Simulation summary

When Zr<sub>4</sub>MoHfN<sub>6</sub> (Pm) is calculated with TPSS (remark: doubtful: it includes the strain energy of another functional's geometry), the enthalpy of formation is -1.59 eV atom⁻¹.

We ran r²SCAN on Ag<sub>2</sub>LiPSe<sub>4</sub> (I-42m) and found that its enthalpy of formation is -0.39 eV atom⁻¹.